Simulation summary

With LDA, we obtain for Cr3Pt2Au3 intermetallic (Cmmm, No. 65) (remark: not the ground state; doubtful: it includes the strain energy of another functional's geometry) an enthalpy of mixing ΔH_mix from the Cmmm end members Cr3Pt5 and Cr3Au5 of 50.69 meV atom⁻¹.